Calculated properties

Task: estimate the r2SCAN result for AsBa (P-62m, #189).
Answer: bulk modulus 36 GPa

Q: What does r2SCAN+rVV10 give for the (210) surface of Sr2AlSbO6 (Fm-3m)?
A: The surface energy is 1.71 J/m².

Q: What does r2SCAN give for CsRuSe2 (C2/c)?
A: The energy of formation is -0.73 eV per atom.

Task: estimate the HSE06 result for Sc3BO6 (Cmc21).
Answer: calculated band gap 5.63 eV

Task: estimate the the Wannier-Mott model (on r2SCAN's masses and permittivity) result for Ga2Te3 (Cc) (remark: by the Wannier-Mott model).
Answer: calculated binding energy of the exciton that the optical gap counts 0.02 eV

Q: What does evGW0 give for AsBeLi (P4/nmm, #129)?
A: The calculated band gap is 2.12 eV.

Q: What does r2SCAN give for the KO6TeV (11-24) surface (P-31c, #163)?
A: The surface energy is 0.39 J/m².

Q: What does r2SCAN give for Al2C (P63/mmc, #194)?
A: The density is 2.79 g/cm³, the energy above competing phases is 99 meV/atom and the cohesive energy is 5.01 eV/atom.

Q: What does r2SCAN give for ScWC2 (R-3m)?
A: The shear modulus is 196 GPa and the Young's modulus is 474 GPa.

Q: What does Boltzmann equation in r2SCAN give for Mg3N4W (Pmn21, #31)?
A: The share of the lattice thermal conductivity that is tunnelling between modes at 300 K by the Boltzmann equation in r2SCAN is 0.63 %, the ratio of the best direction's lattice thermal conductivity to the worst's at 300 K by the Boltzmann equation in r2SCAN is 1.32, the lattice thermal conductivity in its worst direction at 300 K by the Boltzmann equation in r2SCAN is 31.51 W/(m K), the mean width of the phonons, as a share of their frequency, at 300 K by the Boltzmann equation in r2SCAN is 0.66 % and the mean lattice thermal conductivity in r2SCAN at 300 K is 37.3 W/(m K).

Q: What does r2SCAN give for pyrochlore Y2Ge2O7 (Fd-3m) (remark: without LO-TO splitting)?
A: The top optical phonon is 746 cm⁻¹.

Task: estimate the r2SCAN+rVV10 result for As4S5 (P21/m).
Answer: density 3.36 g/cm³, energy above competing phases 9 meV/atom and cohesive energy 3.23 eV/atom
When it is measured, the density is 3.41 g/cm³ (uzonite, from X-ray cell).